First-principles data

crystal, space group, functional, net magnetic moment [μB per atom]
CdPt, "P4/mmm, #123", r²SCAN, 0.0
Be3Cu, "Pm-3n, #223", r²SCAN, 0.0
PaLiP2, "Pbcn, #60", r²SCAN, 0.0
CuPS3, "P4_2/mnm, #136", r²SCAN, 0.0
cesium diuranate, "C2/m, #12", GGA-PBEsol, 0.0
BeLiB3N4, "P6_3/mmc, #194", r2SCAN+rVV10, 0.0
AlSiTe3, "P-31m, #162", optB86b-vdW, 0.0
CuPdLi2, "P-6m2, #187", r²SCAN, 0.0
SiP3OF2, "P1, #1", r2SCAN+rVV10, 0.0
SnInCaH, "P3m1, #156", r2SCAN+rVV10, 0.0
Hg2MgSr, "Fm-3m, #225", r²SCAN, 0.0
Ge2Sb2TeSe2S2, P-3m1, optB86b-vdW, 0.0